DFT results

Within HSE06 ΔSCF on r2SCAN geometries, an O atom (neighbours Ga at 1.89 Å (which has 4 O), Ga at 1.96 Å (4 O), Ga at 2.01 Å (4 O); 1.77 Å from the defect) at an O vacancy (charge +2; the missing O was bonded to 2 Ga and 1 Zn; nearest metals Ga at 1.8 Å, Ga at 2.0 Å, Zn at 2.3 Å, Zn at 3.0 Å and Zn at 3.7 Å) in amorphous InGaZnO4 of low density (5.24 g/cm³) (remark: not checked against measurements; a learned potential made the glass; includes a lasting rearrangement of the glass; without the cell's charged background, about 0.2 eV higher per unit of positive charge) is found to have an O 1s BE shift vs. mean O BE of the defect-free film of 0.74 eV.